Simulation summary

When calcium bromide iodide (P21/c) is calculated with r²SCAN+rVV10, the density is 4.23 g/cm³, the energy above competing phases is 32 meV/atom and the cohesive energy is 3.76 eV/atom.
When NaLaBiSb (P4/nmm) is calculated with r²SCAN+rVV10, the density is 6.75 g/cm³, the energy above competing phases is 57 meV/atom, the cohesive energy is 3.57 eV/atom and the states at Fermi level is 0.14 per eV per atom.
When KInCl3F (Pmmn) is calculated with r2SCAN, the density is 2.75 g/cm³ and the cohesive energy is 3.31 eV/atom.
When RbIO3 (R3m) is calculated with r2SCAN, the density is 4.62 g/cm³, the energy above competing phases is -115 meV/atom and the cohesive energy is 3.11 eV/atom. In the lab, it shows a density of 4.56 g/cm³.